DFT results

## Zn2VN3 in Cmc2_1
DFT (r2SCAN) results
elastic stiffness C44: 58.9 GPa
elastic stiffness C55: 61.3 GPa
elastic stiffness C66: 64.5 GPa

## Ba2Ti6O11N2 in Cm
DFT (r2SCAN) results
elastic stiffness C11: 182 GPa
elastic stiffness C12: 111 GPa
elastic stiffness C13: 83.7 GPa
elastic stiffness C22: 311 GPa
elastic stiffness C23: 92.7 GPa
elastic stiffness C33: 278 GPa

## Na2PtS2 in Cmc2_1
DFT (r2SCAN) results
elastic stiffness C44: 22.1 GPa
elastic stiffness C55: 10.2 GPa
elastic stiffness C66: 16.7 GPa

## Tb3ReO7 in Amm2
r2SCAN and HSE06 results
elastic stiffness C11: 287 GPa
elastic stiffness C12: 129 GPa
elastic stiffness C13: 78.7 GPa
elastic stiffness C22: 314 GPa
elastic stiffness C23: 109 GPa
elastic stiffness C33: 161 GPa

## ordered Ba0.75Sr0.25MgF4 in Cm
DFT (r2SCAN) results
elastic stiffness C46: -11.2 GPa

## Gd3NbO7 in C222_1
DFT-PBEsol results
elastic stiffness C44: 95.6 GPa
elastic stiffness C55: 83.1 GPa
elastic stiffness C66: 66.6 GPa

## CaMg2CrN4 in Pmn2_1
DFT (r2SCAN) results
elastic stiffness C11: 194 GPa
elastic stiffness C12: 122 GPa
elastic stiffness C13: 101 GPa
elastic stiffness C22: 164 GPa
elastic stiffness C23: 68.9 GPa
elastic stiffness C33: 172 GPa

## MgCd2Te3 in Cc
r2SCAN+rVV10 and r2SCAN results
elastic stiffness C11: 62.6 GPa
elastic stiffness C12: 32.3 GPa
elastic stiffness C13: 28.7 GPa
elastic stiffness C22: 62.7 GPa
elastic stiffness C23: 28.7 GPa
elastic stiffness C33: 66.7 GPa

## Ca2YBiO6 in R3
DFT (r2SCAN) results
elastic stiffness C15: -6.0 GPa

## CrTa3(PO4)6 in R3
r2SCAN+U and HSE06 results
elastic stiffness C15: -0.5 GPa

## CaRuO3 in P6_322
PBEsol+U results
elastic stiffness C44: 33.8 GPa
elastic stiffness C55: 42.2 GPa
elastic stiffness C66: 53.1 GPa

## BaCu2SnS4 in C2
DFT (r2SCAN) results
elastic stiffness C46: -4.8 GPa